a Ga dangling bond (backed by two As and one O) with Si in place of the Ga near the interface of Al2O3 on Ga-terminated GaAs(001) (0.5 Å from interface 2 on the GaAs side, bottom cation-terminated GaAs(001) surface in contact with Al2O3) was studied in HSE (remark: one site in one model), where its net spin polarization N↑ − N↓ in charge state -1 equals 1 μB, its shortest bond distance from the Si atom, to a neighbouring As, charge state -1 equals 2.420 Å, its Q(Si) from IAO analysis, charge state -1 equals 0.07 e and its highest Hirshfeld atomic spin density, on Si, q = -1 equals 0.50 μB.

A Zn atom (bonded to 4 O; 2.97 Å from the defect) at an O vacancy holding one H (charge -1; as H on metal; the missing O was bonded to 3 In and 1 Zn; nearest metals In at 1.6 Å, In at 2.0 Å, Zn at 2.3 Å, In at 2.7 Å and In at 3.6 Å) in amorphous In-Zn oxide (In:Zn = 1:3) was studied in HSE06 on r2SCAN geometries (remark: such values missed their lab check; a learned potential made the glass; it may ionize in a larger cell; metals trap two of the electrons, and in HSE06 such forms are almost never as stable as charge +1), where its ⁶⁷Zn NQCC (C_Q) equals 18.9 MHz.

Within r²SCAN, the bound Cl–vacancy pair, with the vacancy on the Hf site, in hafnium carbide (HfC) (Fm-3m) (5 Hf and 5 C around the Cl atom, C of the host moved out of lattice position) (remark: rough, from a coarse k-mesh) is found to have a relaxation volume ΔV_rel of 9.0 Å^3.

An N atom (in C4H12HfN2; bonded to 2 C and Hf, and to Zr of the surface) of the adsorbed product of the step O-H* + O-Hf(NMe2)3* → (O)2Hf(NMe2)2* + HNMe2 (earlier: Hf(NMe2)4 binds at O-H and loses NMe2 as HNMe2) on (-111)-oriented monoclinic ZrO2 after surface hydroxylation (4.5 × 10¹⁴ OH/cm² in bridging sites) (surface coverage 0.75 nm⁻²) was studied in PBEsol ΔSCF on r2SCAN+rVV10 geometries (remark: not checked against measurements; the product may have lower forms), where its N 1s ΔBE (ref.: N bound to 2 C and 1 Hf in gaseous Hf[N(CH3)2]4) equals -0.35 eV.

Within r2SCAN+rVV10, Li-Ti co-doped h-BN-like GaN (12.5% Li, 25% Ti of cation sites), constrained to be planar (no applied stress, one SQS realization with cell contents Ga30Ti12Li6N48) (remark: not checked against measurements) is found to have an energy relative to the wurtzite-type (B4) structure of 170.8 meV per formula unit.

Within HSE, a H–W defect pair (H(i)–W(Hf)) in m-hafnium oxide (total magnetization (μB): 1 for q = -2, 0 for q = -3) (remark: the host also self-traps holes; such values missed their lab check) is found to have an emission FWHM at 0 K for hole capture in charge state -3 of 0.48 eV.

A Sn–Ge defect pair (Sn(Si)–Ge(Si)) in quartz (silica) (P3_221) (charge -1, spin 1/2, about C1 symmetry, nucleus: O with 1 Si at 1.59 Å and 1 Sn at 2.02 Å, 2.02 Å from the atom with the most spin) was studied in r2SCAN on HSE06 geometries (remark: a lower, rearranged state exists; the sign means little, as η is near 1), where its ¹⁷O CQ equals 3.58 MHz.

Within r²SCAN, an O atom (bonded to 3 In and 1 Zn at 2.05 to 2.36 Å) in amorphous In-Zn oxide (In:Zn = 2:1) (defect-free, quenched sample 5) (remark: such values missed their lab check; a learned potential made the glass) is found to have an oxygen-17 quadrupolar coupling C_Q of -2.21 MHz and an asymmetry parameter η of the electric field gradient tensor of 0.64.